Calculated properties

Calculations on TiZnCu (P6/mmm) with GGA-PBEsol yield a ΔEf of -0.2 eV per atom.

With EAM (force field), we obtain for W3Ni4 (I4/mmm) (remark: doubtful: it relaxed to a cell whose proportions differ from the given one's by over 8%) a c44 of 109.9 GPa, a νH of 0.312, a longitudinal wave speed cL in a polycrystal of 4.644 km/s, a polycrystalline transverse sound velocity of 2.426 km/s and a θD^el of 339.6 K.

Calculations on LaRuAuGa2 (P4/nmm) with HSEsol yield a N(E) within ~0.2 eV of EF of 0.559 states/eV per atom.

Calculations on LaIr2GeSi (I4mm) with GGA-PBEsol yield a theoretical band gap Eg of 0.0 eV.

Calculations on CS2 (P42/mnm) with rVV10 (remark: doubtful) yield a CBM effective mass of 1.04 m₀.

Calculations on TaVO4 (Pmn21) (on the lattice of TaNbO4) with r²SCAN yield an average nearest-neighbour interatomic distance of 1.918 Å and an avg. NN distance at the V site (6 neighbors) of 2.065 Å.

Calculations on MgGeZnSe3 (P3m1) with r²SCAN yield an average volume per atom of 21 Å³ per atom.

With r²SCAN, we obtain for W3VCrN5 (R3m) (remark: not the ground state) a mass per unit volume of 12.43 g/cm^3, an average nearest-neighbour interatomic distance of 2.113 Å, a lattice constant a of 2.869 Å, a c lattice constant of 40.73 Å and an avg. NN distance at the W site (6 neighbors) of 2.193 Å.